Computed values

Calculations on the reaction O-BCl(OH)* + H2O → O-B(OH)2* + HCl (co-reactant's ligand exchange; following O-H* + BCl3 → O-BCl2* + HCl and then O-BCl2* + H2O → O-BCl(OH)* + HCl; the grafted B is bonded to one O of the surface) on (101) face of α-cristobalite (SiO2) bearing 4.9 single silanols (≡Si–OH) per square nanometre (1.63 nm² cell) with r²SCAN+rVV10 (remark: charges from the smooth valence density) yield an effective Bader charge at the TS geometry of the B atom taking part in the reaction of 2.40 e and an effective Bader charge at the TS geometry of the Cl atom taking part in the reaction of -0.71 e.